First-principles data

Ti3MoAl2N2 (titanium molybdenum aluminum nitride) in P3m1, No. 156
functional: r2SCAN
average DOS within approximately ±0.2 eV of the Fermi level: 0.402 states/eV per atom

YB2 in I4/mmm, on the lattice of YC2
functional: PBEsol
average DOS within approximately ±0.2 eV of the Fermi level: 0.441 states/eV per atom
average band velocity magnitude at EF: 6.175 10⁵ m/s
polarization-averaged intraband plasma energy: 6.071 eV
ωp (basal plane): 4.724 eV
c-axis Drude plasma frequency: 8.119 eV
product of resistivity and electron mean free path, averaged over directions: 9.118 10⁻¹⁶ Ω m²

NiAg2Al in F-43m
functional: LDA
average DOS within approximately ±0.2 eV of the Fermi level: 0.401 states/eV per atom
average band velocity magnitude at EF: 8.721 10⁵ m/s

TaTiC in R3m
functional: PBE
average DOS within approximately ±0.2 eV of the Fermi level: 0.698 states/eV per atom
average band velocity magnitude at EF: 3.493 10⁵ m/s

cubic Laves phase NaPt2
functional: PBEsol
remark: doubtful
average DOS within approximately ±0.2 eV of the Fermi level: 0.402 states/eV per atom

CsCl-type RuTi
functional: optB88-vdW
average DOS within approximately ±0.2 eV of the Fermi level: 0.266 states/eV per atom
average band velocity magnitude at EF: 7.232 10⁵ m/s

HfZr2N3 in I4/mmm
functional: PW91
average DOS within approximately ±0.2 eV of the Fermi level: 0.314 states/eV per atom

Pt2Si in I4/mmm, -1.5% biaxial strain in the (001) plane
functional: revPBE
average DOS within approximately ±0.2 eV of the Fermi level: 0.244 states/eV per atom
average band velocity magnitude at EF: 10.92 10⁵ m/s
energy relative to the unstrained structure: 8.163 meV atom⁻¹
average in-plane normal stress (+ tensile, − compressive): -5.303 GPa